First-principles data

| Compound | Case | Theory | Remark | Adiabatic electron affinity [eV] |
|---|---|---|---|---|
| gaseous SnMe3F | name: fluorotrimethyltin | CCSD(T)//ωB97X-D3(BJ) | not checked against measurements; the ion is at best metastable; a dipole-bound anion wouldn't show in this basis | -0.23 |